Computed values

crystal & symmetry & case & method & remark & E_surf [J/m^2] \\
\hline
ScCuSe2 & C2/m & (001) surface, 11.7 Å film & GGA-PBEsol & - & 0.27 \\
(110)-oriented tetragonal ordered GaP0.5Sb0.5 surface & I-42d, #122 & slab thickness = 8.2 Å & HISS & doubtful: it includes the strain energy of another functional's geometry & 0.73 \\
(100)-oriented orthorhombic Ni2GaGe2 surface & Pmmn, #59 & slab thickness = 4.0 Å & HSE & doubtful: it includes the strain energy of another functional's geometry & 1.04 \\
(10-10)-oriented hexagonal EuCdSn surface & P63mc, #186 & slab thickness = 4.2 Å & r²SCAN & doubtful: it includes the strain energy of another functional's geometry & 0.95 \\
(11-20)-oriented rhombohedral LuBiO3 surface & R3c, #161 & slab thickness = 8.8 Å & HSE & - & 1.01 \\
(100)-oriented monoclinic PdGeBi surface & C2/m, #12 & slab thickness = 4.4 Å & GGA-PBEsol & - & 0.54 \\
(11-20)-oriented trigonal NaTl2CrCl6 surface & P-3m1, #164 & slab thickness = 6.9 Å & GGA-PBEsol & - & 0.10 \\
Co3AlSi5 & C2/c & (110) surface, 9.7 Å film & PET-OMat-S (machine-learned potential) & - & 1.83 \\
(100)-oriented tetragonal CaPt3Si surface & I4mm, #107 & slab thickness = 4.0 Å & N12 & doubtful: it includes the strain energy of another functional's geometry & 1.33 \\
(110)-oriented monoclinic Ba8ZnGa2 surface & C2/m, #12 & slab thickness = 11.0 Å & HSE & doubtful: it includes the strain energy of another functional's geometry & 0.40 \\
Cs2NiCl5 & I4mm & (100) surface, 7.2 Å film & GGA-PBEsol & - & 0.12 \\
(100)-oriented orthorhombic ordered W0.75Mo0.25C surface & Imm2, #44 & slab thickness = 4.3 Å & PET-OMat-S (machine-learned potential) & - & 3.62 \\
(100)-oriented triclinic Ag7Cu2 surface & P-1, #2 & slab thickness = 9.6 Å & HSE & doubtful: it includes the strain energy of another functional's geometry & 1.01 \\
Y6Au5Sn & Cmmm & (010) surface, 22.8 Å film & r²SCAN & - & 1.03 \\
(11-20)-oriented rhombohedral K4ZnSb2 surface & R-3m, #166 & slab thickness = 14.8 Å & GGA-PBEsol & - & 0.27 \\
(100)-oriented orthorhombic MgCd2S2Se surface & Imm2, #44 & slab thickness = 6.2 Å & LDA & doubtful: it includes the strain energy of another functional's geometry & 0.57 \\